First-principles data

Formula  Functional  Remark  log10 of the high-pressure-limit unimolecular rate constant k∞ in s⁻¹ at 200 °C  log10 of the high-pressure-limit unimolecular rate constant k∞ in s⁻¹ at 300 °C  log10 of the high-pressure-limit unimolecular rate constant k∞ in s⁻¹ at 400 °C
gas-phase reaction AlCl2(OMe) → AlHCl2 + HCHO  transition-state theory on r²SCAN-D4//PBE0-D3(BJ)  not checked against measurements; the saddle lies below the separated products  -6.8  -3.1  -0.7
gas-phase reaction TaO(NMe2)3 → Ta(O)H(NMe2)2 + MeN=CH2  transition-state theory on ωB97M(2)//PBE0-D3(BJ)  not checked against measurements  -8.4  -4.6  -1.9
gas-phase reaction Se(OMe)2 → SeH(OMe) + HCHO  transition-state theory on ωB97M(2)//PBE0-D3(BJ)  not checked against measurements  -9.3  -5.4  -2.6
gas-phase reaction In(OMe)3 → InH(OMe)2 + HCHO  transition-state theory on PBE0-D3(BJ)  not checked against measurements  -1.9  0.7  2.6
gas-phase reaction In(OEt) → InH + MeCHO  transition-state theory on ωB97M(2)//ωB97M-V  not checked against measurements; the saddle lies below the separated products  -1.6  1.1  3.0
gas-phase reaction GeH3Ph → GeH2 + C6H6  transition-state theory on CCSD(T)//PBE0-D3(BJ)  not checked against measurements  -13.1  -8.5  -5.2
the gas-phase reaction SnMe3(NEtMe) → SnMe3(NHMe) + C2H4  transition-state theory on CCSD(T)//PBE0-D3(BJ)  not checked against measurements  -14.3  -9.4  -6.0
the gas-phase reaction AlH2(NEtMe) → AlH + HNEtMe  transition-state theory on PBE0-D3(BJ)  not checked against measurements  -16.3  -11.2  -7.6
gas-phase reaction P(NEt2)3 → PH(NEt2)2 + EtN=CHMe  transition-state theory on ωB97M-V//PBE0-D3(BJ)  not checked against measurements  -16.4  -11.1  -7.4
gas-phase reaction ZrEtCl3 → ZrHCl3 + C2H4  transition-state theory on ωB97M(2)//PBE0-D3(BJ)  not checked against measurements; the saddle lies below the separated products  -1.3  1.2  2.9
gas-phase reaction SnH3(OiPr) → SnH2 + iPrOH  transition-state theory on CCSD(T)//PBE0-D3(BJ)  not checked against measurements  -8.0  -4.3  -1.7
gas-phase reaction Si(OiPr)4 → SiH(OiPr)3 + Me2CO  transition-state theory on PBE0-D3(BJ)  not checked against measurements  -18.6  -13.0  -9.0
gas-phase reaction SnCl3(NEtMe) → SnCl3(NHMe) + C2H4  transition-state theory on ωB97M(2)//PBE0-D3(BJ)  not checked against measurements  -18.2  -12.6  -8.7
gas-phase reaction Zr(OMe)3(OEt) → ZrH(OMe)3 + MeCHO  transition-state theory on ωB97M(2)//ωB97M-V  not checked against measurements; the saddle lies below the separated products  -9.9  -5.8  -2.9
the gas-phase reaction Mo(NMe2)4 → MoH(NMe2)3 + MeN=CH2  transition-state theory on PBE0-D3(BJ)  not checked against measurements; the saddle lies below the separated products; a ground state's spin is unsure; the products need a change of spin  0.0  2.4  4.1
gas-phase reaction GaMe2(O2CH) → GaHMe2 + CO2  transition-state theory on PBE0-D3(BJ)  not checked against measurements  -2.2  0.5  2.5
gas-phase reaction Ti(C5Me5)(OMe)3 → Ti(C5Me5)H(OMe)2 + HCHO  transition-state theory on PBE0-D3(BJ)  not checked against measurements; the saddle lies below the separated products  -12.1  -7.7  -4.6
gas-phase reaction TaO(OiPr)3 → TaO(OH)(OiPr)2 + propene  transition-state theory on CCSD(T)//PBE0-D3(BJ)  not checked against measurements  -12.9  -8.1  -4.6
the gas-phase reaction Ta(NEt)(OtBu)3 → Ta(NEt)(OH)(OtBu)2 + Me2C=CH2  transition-state theory on ωB97M-V//PBE0-D3(BJ)  not checked against measurements  -12.6  -7.9  -4.7
gas-phase reaction CaEt2 → CaHEt + C2H4  transition-state theory on PBE0-D3(BJ)  not checked against measurements; the saddle lies below the separated products  4.6  6.2  7.3
gas-phase reaction InCl2(O2CH) → InHCl2 + CO2  transition-state theory on ωB97M-V//PBE0-D3(BJ)  not checked against measurements  -4.5  -1.3  1.0
gas-phase reaction InH2(SH) → InH + H2S  transition-state theory on PBE0-D3(BJ)  not checked against measurements  -6.7  -3.2  -0.6
gas-phase reaction Si(NMe2)3(NiPr2) → SiH(NMe2)3 + iPrN=CMe2  transition-state theory on r²SCAN-D4//PBE0-D3(BJ)  not checked against measurements  -19.4  -13.8  -9.8
gas-phase reaction V(OMe)4 → VH(OMe)3 + HCHO  transition-state theory on r²SCAN-D4//PBE0-D3(BJ)  not checked against measurements; the saddle lies below the separated products  -11.6  -7.1  -4.0
gas-phase reaction BCl2(NHiPr) → BCl2(NH2) + propene  transition-state theory on ωB97M(2)//PBE0-D3(BJ)  not checked against measurements  -22.8  -16.3  -11.8
gas-phase reaction BiH2(OtBu) → BiH2(OH) + Me2C=CH2  transition-state theory on PBE0-D3(BJ)  not checked against measurements  -11.5  -7.1  -4.0
gas-phase reaction AlH2(OSiMe3) → AlH + SiMe3(OH)  transition-state theory on PBE0-D3(BJ)  not checked against measurements  -20.0  -14.2  -10.1
gas-phase reaction Si(NMe2)(OMe)3 → SiH(OMe)3 + MeN=CH2  transition-state theory on r²SCAN-D4//PBE0-D3(BJ)  not checked against measurements; a structure keeps a stray imaginary mode  -22.0  -15.9  -11.6
gas-phase reaction BMe2(OEt) → BHMe2 + MeCHO  transition-state theory on CCSD(T)//PBE0-D3(BJ)  not checked against measurements  -11.6  -7.2  -4.1
the gas-phase reaction ZnMe(NiPr2) → ZnHMe + iPrN=CMe2  transition-state theory on ωB97M-V//PBE0-D3(BJ)  not checked against measurements  -5.5  -2.2  0.1
gas-phase reaction Lu(NMe2)3 → LuH(NMe2)2 + MeN=CH2  transition-state theory on CCSD(T)//PBE0-D3(BJ)  not checked against measurements; the saddle lies below the separated products  -1.2  2.3  4.8
the gas-phase reaction Mo(OEt)6 → MoH(OEt)5 + MeCHO  transition-state theory on ωB97M(2)//PBE0-D3(BJ)  not checked against measurements  -7.6  -3.9  -1.3